Calculated properties

Within r2SCAN+rVV10, a two-dimensional structure of Mo2SeS3 (remark: doubtful: it includes the strain energy of another functional's geometry) is found to have a formation energy of -0.90 eV/atom.

Within SCAN, PZT 50/50 (Pmm2) (remark: doubtful: it includes the strain energy of another functional's geometry) is found to have a formation energy of -2.69 eV/atom.